Calculated properties

With r²SCAN, we obtain for BPd6Sc2 (R-3m) a ΔEf of -0.81 eV per atom.
Calculations on AgIrSc4 (F-43m) with r²SCAN yield an average Sc Bader charge of 1.24 e, an average Ir Bader charge of -3.01 e and an average Ag Bader charge of -1.73 e.